Simulation summary

RbAgHgSe2 (space group I-4m2) was studied in PET-OMAD-S (machine-learned potential), where its ΔH_f equals -0.49 eV per atom. Within DFT-PBEsol, Ca4RhGa3 (space group Pmm2) is found to have a ΔH_f of -0.47 eV per atom. Within DFT-r2SCAN, Pd5CuSn4 (space group P4/mmm) is found to have a ΔH_f of -0.29 eV per atom. Within DFT-PBEsol, La2Ir3CuZn4 (space group P-4m2) is found to have a ΔH_f of -0.36 eV per atom. Fe2NiSn (space group P4/mmm) was studied in DFT-PBEsol, where its ΔH_f equals -0.01 eV per atom. VMo2 (space group P21/m) was studied in PET-OMat-S (machine-learned potential), where its ΔH_f equals -0.08 eV per atom. Ga3Al2As4Sb (space group Cm) was studied in PBEsol+D3 (remark: doubtful: it includes the strain energy of another functional's geometry), where its ΔH_f equals -0.30 eV per atom. Ta5Ge2C3 (space group R-3m) was studied in DFT-r2SCAN, where its ΔH_f equals -0.56 eV per atom. Cd2LaPt (space group Cmcm) was studied in optB88-vdW (remark: doubtful: it includes the strain energy of another functional's geometry), where its ΔH_f equals -0.67 eV per atom. Within DFT-PBEsol, Sc6Ni3Zn3BC2 (space group C2/m) is found to have a ΔH_f of -0.38 eV per atom. Within DFT-r2SCAN, CaGa2SSe3 (space group P1) is found to have a ΔH_f of -1.16 eV per atom. Within DFT-HSE06, NbVZr2Ti4As4 (space group Amm2) (remark: doubtful: it includes the strain energy of another functional's geometry) is found to have a ΔH_f of -0.94 eV per atom.